Computed values

[CCSD(T)//ωB97X-D3(BJ)] gaseous RhF4, name: rhodium tetrafluoride (remark: not checked against measurements; a large triples correction): vertical IP = 12.93 eV, VDE of the anion = 5.30 eV
[CCSD(T)//ωB97X-D3(BJ)] gaseous YCl2(SH), name: dichloro(sulfanyl)yttrium (remark: not checked against measurements): vertical IP = 10.09 eV, adiabatic IP = 9.46 eV, VEA = 1.30 eV, electron affinity E(optimized neutral) − E(optimized anion) = 1.46 eV, VDE of the anion = 1.60 eV
[r2SCAN-D4//ωB97X-D3(BJ)] gaseous Ru(CO)(NH3), name: ammine(carbonyl)ruthenium (remark: not checked against measurements): vertical IP = 6.85 eV, VEA = 0.76 eV, electron affinity E(optimized neutral) − E(optimized anion) = 0.86 eV, VDE of the anion = 0.86 eV
[PBE0-D3(BJ)//ωB97X-D3(BJ)] gaseous PtCl(CO)2, name: dicarbonylchloroplatinum (remark: not checked against measurements): vertical IP = 8.77 eV, adiabatic IP = 8.45 eV, VEA = 2.24 eV, electron affinity E(optimized neutral) − E(optimized anion) = 3.06 eV, VDE of the anion = 3.83 eV